Simulation summary

formula; system; functional; remark; result
cleavage of HI* to H* + I* on Ru(0001) with a preadsorbed Cl adlayer of areal density 6.9 nm⁻²; 1.02 nm² surface supercell; RPBE//rev-vdW-DF2; the reactant is unbound in this method, so this means little; barrier height from the adsorbed reactant to the transition state 0.25 eV
CCHCHCHCO* → CCHCHCHC* + O* on Rh(100); -; optB88-vdW//rev-vdW-DF2; the same calculation in rev-vdW-DF2 missed its lab check; barrier height from the adsorbed reactant to the transition state 0.85 eV
loss of a C atom from CH₃C(O)₂CHC(C)O* to the Ir(100) surface, leaving CH₃C(O)₂CHCO* + C*; -; rev-vdW-DF2; this method missed its lab check; barrier height from the adsorbed reactant to the transition state 1.04 eV
the reaction Ru(acac)2(CO)2* → Ru(CH3C(O)CC(CH3)O)(acac)(CO)2* + H* on Al-terminated RuAl(100) precovered with 1.9 acac per nm²; 1.61 nm² cell, acac: acetylacetonate; RPBE//rev-vdW-DF2; an adsorbed state may be short-lived; barrier height from the adsorbed reactant to the transition state 0.80 eV
Si₃H₈* → SiH₃SiH₂* + SiH₃* on tetragonal MoSi₂(112) (Si-terminated) with 8.1 Cl/nm² preadsorbed; 1.24 nm² surface supercell; RPBE//rev-vdW-DF2; "the surface itself rearranges; the layer has a lower arrangement that the search missed; the layer rearranges into a higher form than its reference, and a lower one may exist; may include a further rebuilding of the surface; DFT didn't follow the whole path; the reactant is unbound in this method, so this means little"; barrier height from the adsorbed reactant to the transition state 3.78 eV
the reaction HCO* → CH* + O* on Ni-terminated δ-Ni2Si(100) (axes b < a < c) precovered with 15.3 Si per nm²; 1.05 nm² cell; rev-vdW-DF2; this method missed its lab check on clean surfaces' barriers; "barrier height from the adsorbed reactant to the transition state 0.63 eV; ETS − E(separately adsorbed products) 2.48 eV; ΔΔE_TS (covered − clean, each vs. gas phase) -0.90 eV"
reaction HCl* → Cl* + H* on Ru/Si-terminated CsCl-type RuSi(110) precovered with 6.2 P per nm²; 0.97 nm² surface supercell; r2SCAN+rVV10//rev-vdW-DF2; the same calculation in rev-vdW-DF2 missed its lab check on clean surfaces' barriers; "barrier height from the adsorbed reactant to the transition state 0.35 eV; saddle-point energy with respect to the gaseous reactant 0.06 eV"
CH₃C(C)CH* → CH₃CC* + CH* on the Al/Cu-terminated θ-CuAl₂(101) surface; -; RPBE//rev-vdW-DF2; -; barrier height from the adsorbed reactant to the transition state 1.65 eV
MoO₂I₂* → MoO₂I* + I* on Mo(321) already carrying 5.4 × 10¹⁴ Si adatoms/cm²; 1.11 nm² surface supercell; rev-vdW-DF2; "this method missed its lab check on clean surfaces' barriers; it may split as it lands"; barrier height from the adsorbed reactant to the transition state 0.27 eV
surface step Al(CH₃)₂Cl(ads) → Al(CH₃)Cl(ads) + CH₃(ads) on Al/Ni-terminated NiAl(110) with a preadsorbed CH₃ coverage of 7.5 nm⁻²; 0.94 nm² surface supercell; RPBE//rev-vdW-DF2; "an adsorbed state may be short-lived; the layer has a lower arrangement that the search missed; the barrier may be far too high, as the path may not begin at the reactant's lowest pose; the saddle has no imaginary mode on a rigid slab; the layer rearranges into a higher form than its reference, and a lower one may exist; the reactant is unbound in this method, so this means little"; barrier height from the adsorbed reactant to the transition state 2.21 eV
TiO* → Ti* + O* on the N,Ti-terminated (100) face of TiN; -; rev-vdW-DF2; this method missed its lab check; barrier height from the adsorbed reactant to the transition state 2.40 eV
ZrI(ads) → Zr(ads) + I(ads) on Si-terminated ZrSi₂(021) in the c < a < b axis setting; -; optB88-vdW//rev-vdW-DF2; the same calculation in rev-vdW-DF2 missed its lab check; barrier height from the adsorbed reactant to the transition state 1.14 eV